Computed values

Crystal & System & Functional & Remark & ¹⁷O C_Q [MHz] & Quadrupole asymmetry parameter η \\
\hline
amorphous InGaZnO4 & O atom (bonded to 2 In and 2 Ga; 3.96 Å from the defect) at interstitial H (charge +1; as a hydroxyl; nearest metals Ga at 2.4 Å, In at 2.5 Å, In at 2.7 Å, In at 2.9 Å and In at 3.0 Å) & r²SCAN & such values missed their lab check; a learned potential made the glass & 2.04 & 0.38 \\